## gaseous Ir(NH2)2⁺, triplet, cation of: diamidoiridium
ωB97M-V//ωB97X-D3(BJ) results
remark: the singlet is spin-contaminated, so the true gap is probably about twice this; a ground state's spin is unsure
electronic energy of the singlet relative to the triplet: 0.06 eV

## reaction AlCpCl* → Al(Cp)* + Cl* on Al-terminated RuAl(100)
r2SCAN+rVV10//rev-vdW-DF2 results
remark: this method puts whole depositions too far uphill
reaction energy (each species adsorbed separately): 0.55 eV

## Au⁺ + PF3⁻ ion-pair channel in electron collisions with gas-phase Au(PF3)
CCSD(T)//ωB97X-D3(BJ) results
remark: not checked against measurements
thermochemical threshold energy at 0 K: 10.36 eV

## OH on H-terminated Si(111), all top-layer Si dangling bonds capped by H, adsorbed as the whole molecule, 0.87 per square nanometre
r2SCAN+rVV10 results
remark: a bond of the surface opens
shortest bond from adsorbate O to surface Si: 1.66 Å
largest change in O-H bond length on adsorption: -0.012 Å

## clean (111) surface of iridium, surface Ir atom (bonded to 9 Ir, and to 2 C of the adsorbate; 0.1 Å above the adsorbate-free surface's top heavy atom; one of 2 alike) beside intact adsorbed pyridine, surface concentration Γ = 0.98 nm⁻²
r2SCAN on r2SCAN+rVV10 geometries results
Bader charge of Ir (ground state): 0.04 e
Bader charge of Ir (with the core hole, counting its charge): -0.11 e

## methylated a-SiO2 (SiOCH model) with 2.8 Si-CH3 and 1.4 OH per nm², MoCl5 adsorbed on a full inhibitor layer of butylphosphonic acid (bound by BuPO3H2 + OH* → PC4H10O3* + H2O; 0.7 per nm²), 1.45 nm² surface unit cell
r2SCAN+rVV10 results
remark: not checked against measurements; one patch of a glass that a learned potential made; the slab may have a lower form
molecular adsorption energy (negative if bound): -1.42 eV

## the aqueous cleavage of the Si-C bond of Si(OH)2F-CH3 (a cluster model of a low-k organosilicate) by acid hydrolysis with H3O⁺, 3 further explicit waters, etchant at 1 mol/L, associative path
ωB97M-V/SMD//B3LYP-D4 results
remark: this method missed its lab check; probably too high, as the hydronium must stay beside the bond
Gibbs energy barrier at 25 °C (largest rise from the reactants or any minimum reached first): 192.9 kJ/mol
log10 of the Eyring rate per bond in s⁻¹ (25 °C, 1 mol/L of etchant): -21.0
log10 of the second-order Eyring rate constant per bond in L mol⁻¹ s⁻¹ (25 °C, dilute limit): -21.0

## alpha-Al2O3, complex formed by Al-site Ge and an interstitial H atom, charge 0, C3 symmetry, local vibrational mode: the 2nd highest of 2, a bend or wag of H across its bond to Ge, 2-fold degenerate
r²SCAN results
isotope shift of the harmonic wavenumber (D in place of the defect's H): -328.5 cm-1
harmonic H/D wavenumber ratio (D in place of the defect's H): 1.350

## dissociation of adsorbed CHOH into adsorbed CH and OH on the Si-terminated NiSi2(111) surface
harmonic transition-state theory on rev-vdW-DF2 results
remark: this method missed its lab check on barriers
log10 of the forward rate constant in s⁻¹ (200 °C): 5.9
log10 of the forward rate constant in s⁻¹ (300 °C): 7.0
log10 of the forward rate constant in s⁻¹ (400 °C): 7.8
log10 of the backward rate constant in s⁻¹ (300 °C, per site at unit coverages): -4.3

## gas-phase dissociative electron attachment e⁻ + SbHMe → SbMe + H⁻
PBE0-D3(BJ)//ωB97X-D3(BJ) results
remark: not checked against measurements
thermochemical threshold energy at 0 K: 1.97 eV

## cubic MgO [No. 225], Mg-site Pt, charge state +2, free-carrier scattering neglected, defect concentration 1 × 10²⁰ cm⁻³
r2SCAN + T-matrix and Boltzmann transport results
remark: this method missed its lab check on dopants that give free carriers; the defect's scattering is probably a little low
reduction of the lattice thermal conductivity at 300 K: 34 %
added thermal resistivity at 300 K: 9.4 m K/kW

## atomic O on the Si-terminated PtSi(011) surface, axes b < a < c, the most weakly bound atom of an adsorbed layer of 10.1 O atoms/nm² (8 per cell), with the others left on the surface, most stable site
rev-vdW-DF2 results
remark: metastable, as a structure with a displaced host atom lies over 1 eV lower
vibrational frequency of O in the fixed host (lowest of three modes): 195 cm⁻¹
vibrational frequency of O in the fixed host (middle of three modes): 242 cm⁻¹
vibrational frequency of O in the fixed host (highest of three modes): 818 cm⁻¹

## bixbyite Y2O3, Y-site Cu, energetically preferred configuration in each charge state
HSE results
remark: not checked against measurements
relaxation volume (charge 0): -12.4 Å³

## pair of neutral Be and Ni atoms in vacuum, lowest-energy electronic solution found, head-on encounter, energy as ECM
scalar-relativistic ωB97M-V results
remark: not checked against measurements
distance of closest approach (at 1000 eV): 0.2917 Å
distance of closest approach (at 3000 eV): 0.177 Å

## an isolated pair of neutral Ag and Hg atoms, lowest electronic state found, spin-unrestricted
scalar-relativistic r2SCAN results
expectation value of S² (0.9 Å apart): 0.75
expectation value of S² (1 Å apart): 3.77
expectation value of S² (1.1 Å apart): 3.77
expectation value of S² (1.2 Å apart): 3.76
expectation value of S² (1.3 Å apart): 0.76
expectation value of S² (1.4 Å apart): 0.76

## regular Zn-O bonding site near the all-amorphous interface of HfO2 on InGaZn4O7, 0.2 Å into the amorphous HfO2 from interface 1, total charge 0, reaction: among the atoms of Zn-O + HF, a step that breaks Zn-O, Zn-O, Hf-O, Hf-F, Hf-O, Hf-O, Hf-F, Hf-O and O-H and forms Ga-O, Hf-O, Hf-O, Hf-O, Hf-F, Hf-F and O-H
HSE06 + transition-state theory with a kT/h prefactor results
remark: one path at one site in one model; a more direct path may be much lower; not checked against measurements
log10 of the zero-point-corrected forward rate per second (at 125 °C): -7.3
log10 of the zero-point-corrected forward rate per second (at 400 °C): 1.2
log10 of the zero-point-corrected reverse rate per second (at 125 °C): -2.4
log10 of the zero-point-corrected reverse rate per second (at 400 °C): 4.1